Calculated properties

We ran r²SCAN on an O atom (bonded to 2 In, 1 Ga and 1 Zn; to 2 In and 1 Ga without the defect; 1.69 Å from the defect) at an O vacancy holding one H (charge -1; as H on metal; the missing O was bonded to 2 In, 1 Ga and 1 Zn; nearest metals In at 2.1 Å, Zn at 2.1 Å, Ga at 2.3 Å, In at 2.9 Å and Ga at 3.4 Å) in a-In–Ga–Zn–O with cation ratio In:Ga:Zn = 2:3:1 (remark: not checked against measurements; a learned potential made the glass; it may ionize in a larger cell; metals trap two of the electrons, and in HSE06 such forms are almost never as stable as charge +1; without the cell's charged background, about 0.2 eV higher per unit of positive charge; with the core hole its sign may differ) and found that its initial-state ΔBE(O 1s) vs. the O mean in the defect-free film is -0.32 eV and its initial-state chemical shift of the O 1s XPS binding energy from the same atom's defect-free value is -0.21 eV.

We ran PBEsol on r2SCAN+rVV10 geometries on TiO₂:Zn,Sb (rutile, 1 Zn_Ti + 2 Sb_Ti in 16 f.u.) (lowest-energy arrangement identified, zero stress, space group P1, ideal rutile cell setting with a ≤ b) (remark: not checked against measurements; the rutile cell can't hold a distortion that may lower it; its symmetry isn't settled) and found that its average zinc Born charge along a is 2.61 e, its ⟨Z*_bb⟩ of Zn is 2.61 e, its ⟨Z*_cc⟩ of Zn is 2.62 e, its average oxygen Born charge along a is -2.84 e, its ⟨Z*_bb⟩ of O is -2.84 e and its ⟨Z*_cc⟩ of O is -3.41 e.

We ran rev-vdW-DF2 on substitutional Ir replacing one Si atom in the outermost plane of the Si-terminated MnP-type RhSi(011) surface (c > a > b cell setting) and found that its z(Ir) − z(top atoms of clean surface) is 0.37 Å, its off-site displacement of Ir is 0.50 Å, its distance between Ir and the closest Si atom is 2.39 Å, its distance between Ir and the closest Rh atom is 2.52 Å, its atoms-in-molecules (AIM) charge of iridium is -0.43 e and its max. host atom displacement is 0.17 Å.

We ran optB88-vdW//rev-vdW-DF2 on the reaction Zr(CH3)* + H* → Zr* + CH4* on Si-terminated ZrSi2(021) (axes c < a < b) (remark: the same calculation in rev-vdW-DF2 missed its lab check; only an estimate, as no saddle converged) and found that its E_a relative to separately adsorbed reactants is 1.00 eV.

We ran transition-state theory on r2SCAN+rVV10 on an adsorbed W monomer on Cu(110) stretched biaxially by 1.5% (remark: not checked against measurements; the adatom is metastable, as it's lower once it enters or rearranges the surface; functionals disagree on its spin) and found that its surface-diffusion hop rate per path, second-lowest-barrier direction, 25 °C is 1.2e-17 s⁻¹, its surface-diffusion hop rate per path, second-lowest-barrier direction, 100 °C is 9.8e-12 s⁻¹, its surface-diffusion hop rate per path, second-lowest-barrier direction, 250 °C is 5.2e-05 s⁻¹ and its surface-diffusion hop rate per path, second-lowest-barrier direction, 400 °C is 0.28 s⁻¹.

We ran HSE06 on a vanadium-on-silicon substitution paired with a gallium-on-silicon substitution in 4H-silicon carbide (P6₃mc) (most stable configuration of each charge state) (remark: not checked against measurements) and found that its change in defect formation energy at -1.5% volumetric strain under hydrostatic deformation, charge state -1, Fermi level at the VBM is 182 meV, its change in defect formation energy at +1.5% volumetric strain under hydrostatic deformation, charge state -1, Fermi level at the VBM is -178 meV, its ΔE_form (-2% biaxial strain, (001) plane, q = -1, E_F at VBM) is 420 meV, its ΔE_form (+2% biaxial strain, (001) plane, q = -1, E_F at VBM) is -609 meV, its E_form(ε = -1%) − E_form(ε = 0), uniaxial σ ∥ [100], q = -1, E_F = E_V, lowest-energy orientation is 20 meV and its E_form(ε = +1%) − E_form(ε = 0), uniaxial σ ∥ [100], q = -1, E_F = E_V, lowest-energy orientation is -146 meV.

We ran PBEsol on the band of the Si-O stretch of OH bonded to Si (the lower in wavenumber of 2 such; one mode per cell) at the reacting site after the step Zn-O-H* + Hf(NMe2)4 → Zn-O-Hf(NMe2)3* + HNMe2 (earlier: ZnMe2 binds at O-H and loses Me as CH4, then H2O replaces the grafted group's Me with OH, releasing CH4) on α-cristobalite SiO2(101) with 4.9 single silanols per nm² (1.6 nm² cell) (remark: not checked against measurements; the product may have lower forms) and found that its out-of-plane IR intensity per cell is 48 km/mol.

We ran PBE0-D3(BJ)//ωB97X-D3(BJ) on the gas-phase oxidative addition Ru(CH2CHCHCH2)(CO)2 + HBr → RuH(CH2CHCHCH2)Br(CO)2 (remark: the same calculation in ωB97M-V missed its lab check on transition metals' reaction enthalpies; a species has a lower, rearranged form) and found that its enthalpy change from reactants to products at 298 K is -114.3 kJ/mol.

We ran ωB97M-V/SMD//B3LYP-D4 on the aqueous cleavage of the Ge-O bond of Ge(GeH3)(OH)2-OGeH3 (a cluster model of germanium's native oxide) by H2O2 (keeping its O-O bond) (with 3 extra explicit water molecules and 1 M etchant, via an associative route) (remark: this method missed its lab check) and found that its gas-phase electronic energy term in the Gibbs free energy barrier ΔG‡ at 25 °C is -78.3 kJ/mol, its continuum solvation contribution to the Gibbs energy of activation at 25 °C is 88.1 kJ/mol, its contribution of the zero-point energy change to the free energy of activation at 25 °C is 9.5 kJ/mol, its thermal enthalpy correction to ΔG‡ (excluding ZPE) at 25 °C is -5.5 kJ/mol and its −TΔS contribution to ΔG‡ at 25 °C is 68.7 kJ/mol.

We ran r2SCAN+rVV10 on AlEt3 adsorbed on hydroxylated bixbyite In2O3(111), with 3.4 bridging OH per nm² (coverage 0.56 per nm², intact) (remark: at best metastable, as a reacted form is lower in r2SCAN+rVV10) and found that its shortest Al(adsorbate)-O(surface) bond length is 1.86 Å and its largest Δd(Al-C) on adsorption is 0.090 Å.

We ran RPBE//rev-vdW-DF2 on adsorbed SiH₃N(CH₃)₂ on the silicon-terminated (111) surface of CoSi₂ already bearing 6.3 CH₂CHCH₂ per square nanometer (surface cell area 1.12 nm²) (remark: the same calculation in rev-vdW-DF2 missed its lab check on clean surfaces; the surface itself rearranges; the search may have missed a lower arrangement of the layer; it binds differently on the clean surface) and found that its change in adsorption energy relative to the clean surface (positive = weaker binding) is 0.14 eV.

When Pt_i in amorphous Al₂O₃ (energetically preferred site of each cell, arithmetic mean over cells) is calculated with DD-PBE0 on r2SCAN geometries (remark: not checked against measurements; a learned potential made the glass), the triple donor level (+2/+3) above E_v is 1.49 eV, the transition level (0/+2) above E_v is 3.57 eV and the acceptor ionization energy (-1/0) is 5.82 eV.

When an isolated slab with 6 metal-atom layers built from bulk P42/nmc ZrO₂ in the (101) orientation (Ta/N codoped, 1 Ta for Zr and 1 N for O per 45 Å² cell, cation layer 2, clean, hkl relative to a 3.6 Å × 3.6 Å × 5.2 Å cell) is calculated with r2SCAN+rVV10 (remark: not checked against measurements), the ⟨ECoN⟩ of Ta is 6.1, the avg. bond length (Ta) is 2.032 Å, the average net Bader charge per Ta atom is 2.92 e, the average number of cation neighbors of N is 4, the avg. bond length (N) is 2.140 Å and the average net Bader charge per N atom is -1.62 e.

We ran RPBE on rescaled r2SCAN geometries on a freestanding [21̄1̄0]-oriented nanowire, 1.35 nm in diameter, of hexagonal IrAl₃ (P6₃/mmc) (Al₃₀Ir₁₀ per period, 40 atoms in total) (remark: not checked against measurements) and found that its energy per atom relative to the bulk crystal at 0 K is 0.405 eV atom⁻¹ and its (E − E_bulk)/A at 0 K (A the nominal surface area) is 1.40 J/m2.

When the band of the umbrella of CH3 bonded to C (2 modes per cell) at the reacting site after the step Ru(dmbd)(CO)3 → Ru(dmbd)(CO)2* + CO (dmbd = 2,3-dimethylbutadiene) on hydroxylated α-Al2O3(0001), with 15.3 bridging OH per nm² (1.4 nm² cell) is calculated with PBEsol (remark: not checked against measurements; the product may have lower forms), the out-of-plane IR intensity per cell is 8.4 km/mol.

When an oxygen monovacancy paired with a calcium-on-hafnium substitution in monoclinic hafnium oxide (P2₁/c) (charge -1, spin 1/2, on the O site with 3 Hf at a mean 2.08 Å, about C1 symmetry, nucleus: O with 3 Hf at 2.06 to 2.11 Å, 2.11 Å from the atom with the most spin) is calculated with DD-PBE0 on HSE06 geometries, the ¹⁷O hyperfine coupling (A_xx + A_yy + A_zz)/3 is -6.45 MHz, the anisotropic ¹⁷O hyperfine coupling constant b (A∥ = a + 2b) is -3.40 MHz and the spin density integrated over the atom's Voronoi cell is 0.054 electrons.

When the reaction Ir(C2H4)2(acac)* + H* → Ir(C2H4)2* + Hacac* on Ir(211) (Hacac: acetylacetone (enol), acac: acetylacetonate) is calculated with optB88-vdW//rev-vdW-DF2 (remark: this method puts whole depositions too far uphill), the reaction energy relative to isolated adsorbed species, without coadsorbate interactions is -1.53 eV.

When Co on La's site in hexagonal La2O3 (P-3m1) (charge -2, spin 1, about C1 symmetry, nucleus: O with 1 Co at 2.29 Å and 5 La at 2.54 to 2.84 Å, 2.29 Å from the atom with the most spin) is calculated with PBEsol on HSE06 geometries, the ¹⁷O hyperfine coupling (A_xx + A_yy + A_zz)/3 is -13.6 MHz, the anisotropic ¹⁷O hyperfine coupling constant b (A∥ = a + 2b) is -5.19 MHz, the quadrupolar coupling constant χ of oxygen-17 is -1.47 MHz and the spin density integrated over the atom's Voronoi cell is 0.058 electrons.

When vacancy-compensated Be-doped Pca2₁ HfO₂, Be on 3.12% of cation sites and vacancies on 1.56% of O sites (biaxially strained (-2%) (111) film, one Hf₃₁BeO₆₃ special quasi-random supercell, monodomain state, direction 1 the long axis and direction 3 the polar axis, with P measured from fluorite) is calculated with PBEsol (remark: not checked against measurements), the elastic stiffness coefficient c11 (Voigt notation) is 405 GPa, the elastic stiffness coefficient c22 (Voigt notation) is 388 GPa, the elastic stiffness coefficient c33 (Voigt notation) is 360 GPa, the elastic stiffness coefficient c23 (Voigt notation) is 133 GPa, the elastic stiffness coefficient c13 (Voigt notation) is 135 GPa and the elastic stiffness coefficient c12 (Voigt notation) is 173 GPa.

We ran PBE0-D3(BJ) on r2SCAN+rVV10 geometries on the reaction B-N + HCl → B-Cl + H-N of one molecule with one B-N bond in a-BN (sp²) (for cleavage of one 1.45 Å bond selected for a low transition-state energy, where the attacked B has 3 N neighbors and the departing N has 3 B neighbors, with angles of 112° and 115° to the bond at that N) (remark: the glass is a bond-switching model) and found that its calculated zone-centre energy gap of the cell prior to the molecule's arrival is 4.03 eV and its calculated reactant-state energy gap of the cell at the Gamma point (molecule alongside) is 4.01 eV.

When an unsupported 0.37-nm-thick nanosheet with (101̄0) faces, made of hexagonal TaSi₂ (tantalum disilicide) (P6₂22) (5 atomic planes thick, silicon outermost on each side, initially 0.66 Å from the silicon plane beneath, conduction along [12̄10] at 300 K) is calculated with RPBE on rescaled r2SCAN geometries (remark: not checked against measurements), the width-normalized ballistic conductance is 2.59 G₀/nm, the ballistic conductance per unit area is 0.540 ×10¹⁵ S/m², the ballistic G/A as a fraction of the bulk value is 1.46 and the bulk-normalized conductivity (CRTA, same τ as bulk) is 1.65.

When CaTiO₃ in the perovskite structure with 1 Na and 1 F substituting for Ca and O, respectively, per 8 f.u. (most stable configuration found, stress-free, Pm symmetry) is calculated with HSE06 on r2SCAN+rVV10 geometries (remark: not checked against measurements), the calculated E_gap is 4.0 eV.

When an O vacancy with added H (charge -1; 0.9 Å into the amorphous SiO2 from the interface at the Ga face (0001) of GaN; nearest its centre are H at 0.0 Å, Ga at 1.5 Å and O at 2.5 Å) in a stack of SiO₂/GaN (polar faces) is calculated with PBEsol on HSE06 geometries (remark: atoms' shifts narrowly missed their lab check; one small model of the interface; atoms move off their sites), the defect-induced chemical shift of the silicon 2p binding energy (initial state, one atom, higher-valued of 2 environments at 2.9 Å from the defect centre) is -0.30 eV, the defect-induced N 1s BE shift in the initial-state approximation (one atom, 3.0 Å from the defect center) is -0.54 eV, the mean initial-state O 1s core-electron binding energy shift (ΔCEBE) induced by the defect on 2 atoms lying 3.4 Å from its centre is -0.39 eV, the defect-induced Ga 2p core-level binding energy shift (initial-state approximation, single atom at 3.5 Å from the defect centre, lower-valued of 2 groups there) is -1.01 eV, the defect-induced chemical shift of the gallium 2p binding energy (initial state, one atom, higher-valued of 2 environments at 3.5 Å from the defect centre) is -0.50 eV and the defect-induced O 1s BE shift in the initial-state approximation (one atom, 3.6 Å from the defect center) is -0.32 eV.

When the reaction Ni(CO)4(g) + Al(CH3)3(g) → NiAl(s) + 4 CO(g) + 3 CH3(g) is calculated with ωB97M-V with measured sublimation enthalpies and rev-vdW-DF2's formation energy of the solid (remark: this method missed its lab check), the Δ_rH(298 K) is 4.75 eV.

When the reaction 8/3 MoSi2(s) + Mo(C6H6)2(g) → 11/3 MoC(s) + 16/3 SiC(s) + 3 CH4(g) is calculated with r2SCAN+rVV10//rev-vdW-DF2 (remark: this method missed its lab check, putting depositions too far uphill), the electronic energy of reaction is -6.38 eV, the Gibbs free energy of reaction at 200 °C and 1 bar partial pressure of each gas is -7.68 eV, the Gibbs free energy of reaction at 300 °C and 1 bar partial pressure of each gas is -7.87 eV and the Gibbs free energy of reaction at 400 °C and 1 bar partial pressure of each gas is -8.06 eV.

When an O vacancy near the interface of amorphous SiO2 on β-Ga2O3(010) (1.5 Å into the amorphous SiO2 from interface 1, at a site bonded to 2 Si) is calculated with r²SCAN (remark: one site in one model; a metastable level in HSE06; includes a wider rearrangement of the stack; the same calculation in HSE06 missed its lab check), the (+2/+1) charge-state transition level above the valence-band edge of β-Ga₂O₃ is 2.00 eV and the (+1/0) charge-state transition level above the valence-band edge of β-Ga₂O₃ is 0.10 eV.

When Ag migration by the vacancy mechanism in MoC (P-6m2) (on C's site, paired with a vacancy of C) is calculated with r²SCAN, the q_Bader(Ag) at the transition state is -0.25 e, the m_Ag at the TS is 0 μB, the relaxation volume at the saddle point is 16.0 Å3, the shortest Ag–C separation in the transition-state geometry is 2.06 Å and the shortest Ag–Mo separation in the transition-state geometry is 2.33 Å.

When lithium at an interstitial site paired with a copper-on-zinc substitution in B4 zinc oxide (charge +1, spin 1/2, about C1 symmetry, nucleus: O with 1 Cu at 1.87 Å and 3 Zn at 1.97 to 2.00 Å, 1.87 Å from the atom with the most spin) is calculated with HSE06, the ¹⁷O hyperfine coupling (A_xx + A_yy + A_zz)/3 is -9.63 MHz, the anisotropic ¹⁷O hyperfine coupling constant b (A∥ = a + 2b) is -10.8 MHz, the quadrupolar coupling constant χ of oxygen-17 is -1.03 MHz, the asymmetry parameter η is 0.84, the spin density integrated over the atom's Voronoi cell is 0.057 electrons and the local s-channel spin population (PAW-sphere projection) is 0.001 electrons.

We ran HISS on a boron substitutional paired with an aluminum substitutional in silicon-I (net magnetization 0 μB (q = 0), 1 μB (q = -1)) (remark: from an extrapolated curve; such barriers missed their lab check, and real ones can be far lower) and found that its hole capture barrier E_b (classical, CCD, initial charge state q = -1) is 0.00 eV.

When Tc on Sn's site in rutile SnO2 (P42/mnm) (charge +2, spin 1/2, about D2h symmetry, nucleus: O with 1 Tc at 1.93 Å and 2 Sn at 2.14 to 2.17 Å, 1.93 Å from the atom with the most spin, mean of 4 alike) is calculated with r2SCAN on HSE06 geometries, the quadrupolar coupling constant χ of oxygen-17 is 2.80 MHz and the spin density integrated over the atom's Voronoi cell is 0.028 electrons.

We ran rev-vdW-DF2 on the elementary step Al(CH₃)₂F* + * → Al(CH₃)F* + CH₃* on Rh(211) (remark: this method puts whole depositions too far uphill) and found that its reaction energy relative to isolated adsorbed species, without coadsorbate interactions is -0.31 eV.

We ran HSE06 on hydrogen at an interstitial site paired with a zirconium-on-aluminum substitution in wurtzite aluminum nitride (P6₃mc) (charge +1, spin 1/2, about Cs symmetry, nucleus: H with 2 Al at 2.01 Å, 4 N at 2.04 to 2.29 Å and 1 Zr at 2.09 Å, part of the defect and with the most spin) (remark: this charge is never the stable one) and found that its ¹H isotropic hyperfine coupling constant is 1029 MHz, its axial component b of the ¹H hyperfine tensor (with A∥ = a + 2b) is 3.89 MHz, its spin density integrated over the atom's Voronoi cell is 0.504 electrons, its local s-channel spin population (PAW-sphere projection) is 0.270 electrons and its p-projected spin magnetization within the atom's PAW sphere is 0.003 electrons.